Calculated properties

Crystal  Space group  Case  Functional  Calculated VBM–CBM gap [eV]  observed
monoclinic Cu2ScAlO4  C2/m  -  DFT-r2SCAN  2.3  -
monoclinic MgTiO3 (magnesium titanium trioxide)  C2/m  +1.5% biaxial strain in the (001) plane  DFT-HSE06  4.5  unstrained MgTiO3 (geikielite, R-3): band gap 3.7 eV
HT-clinoenstatite magnesium metasilicate  -  -  HSE06@PBE  6.3  MgSiO3 (enstatite, Pbca): band gap 8.8 eV (300 K, normal-incidence specular reflectance)
Cd3ZnS4  P-43m  at 1.5 GPa  DFT-r2SCAN  1.8  -